DFT results

gallium nitride, Li in an interstitial position, charge state +1 | PBEsol | d_Li–N (3 nearest N) 1.95 Å | Li–N bond-stretching stiffness for each of the 3 N atoms closest to Li 2.7 eV/Å² | d_Li–Ga (3 nearest Ga) 2.31 Å | Li–Ga bond-stretching stiffness for each of the 3 Ga atoms closest to Li 4.3 eV/Å² | interatomic distance r between Li and its 4th–6th closest Ga atoms 2.39 Å | bond-stretching force constant k between Li and its 4th through 6th closest Ga atoms 3.4 eV/Å²
beta-Si3N4 (P63/m), Li on Si's site, charge -3 | PBEsol (remark: its small supercell probably lowers the symmetry) | d_Li–N (4 nearest N) 1.89 Å | Li–N bond-stretching stiffness for each of the 4 N atoms closest to Li 4.2 eV/Å²